## second intermediate in the aqueous cleavage of the Si-Si bond of SiH(OSiH3)(SiH3)-SiH3 (a cluster model of silicon's native oxide) by F⁻ with NH4⁺, 3 further explicit waters, etchant at 1 mol/L, its parts already together, associative path; at this point: with the bond broken and a new group on the center
ωB97M-V/SMD//B3LYP-D4 results
WBI of the Si–Si bond to the leaving group: 0.25
partial charge on the central Si from IAO population analysis: 1.18 e
IAO atomic charge on the departing Si atom: -0.21 e
Si-F WBO (newly formed bond): 0.54

## first transition state in the aqueous oxidation of the Si-Si bond of Si(SiH3)2F-SiH3 (a cluster model of silicon) by H2O2 with HF, 3 further explicit waters, etchant at 1 mol/L, its parts already together, multistep oxidation; at this point: Si-O forms and H transfer
ωB97M-V/SMD//B3LYP-D4 results
WBI of the Si–Si bond to the leaving group: 0.96
partial charge on the central Si from IAO population analysis: 0.56 e
IAO atomic charge on the departing Si atom: 0.38 e
Wiberg bond index of the forming Si–O bond: 0.31

## intermediate in the aqueous oxidation of the Si-Si bond of SiHF2-SiH3 (a cluster model of silicon) by H2O2 with HCl, 3 further explicit waters, etchant at 1 mol/L, its parts already together, multistep oxidation; at this point: adduct
ωB97M-V/SMD//B3LYP-D4 results
WBI of the Si–Si bond to the leaving group: 0.90
partial charge on the central Si from IAO population analysis: 1.31 e
IAO atomic charge on the departing Si atom: 0.30 e
Si-O WBO (newly formed bond): 0.45

## the second transition state in the aqueous cleavage of the Si-Si bond of SiHF2-SiH3 (a cluster model of silicon) by HF with H3O⁺, 3 further explicit waters, etchant at 1 mol/L, its parts already together, associative path; at this point: Si-Si breaks and H transfer
ωB97M-V/SMD//B3LYP-D4 results
WBI of the Si–Si bond to the leaving group: 0.33
partial charge on the central Si from IAO population analysis: 1.72 e
IAO atomic charge on the departing Si atom: -0.13 e

## intermediate in the aqueous oxidation of the Si-Si bond of Si(OH)-Si at a corner of a ten-atom cage cut from silicon and capped with H, as on a (111) face (a cluster model of silicon) by peracetic acid with HF, 3 further explicit waters, etchant at 1 mol/L, its parts already together, multistep oxidation; at this point: adduct
ωB97M-V/SMD//B3LYP-D4 results
WBI of the Si–Si bond to the leaving group: 0.80
partial charge on the central Si from IAO population analysis: 0.69 e
IAO atomic charge on the departing Si atom: 0.05 e

## intermediate in the aqueous oxidation of the Si-Si bond of Si(NH2)3-SiH3 (a cluster model of silicon-rich nitride) by H2O2, 3 further explicit waters, etchant at 1 mol/L, multistep oxidation; at this point: adduct
ωB97M-V/SMD//B3LYP-D4 results
WBI of the Si–Si bond to the leaving group: 0.86
partial charge on the central Si from IAO population analysis: 1.38 e
IAO atomic charge on the departing Si atom: 0.27 e
Si-O WBO (newly formed bond): 0.54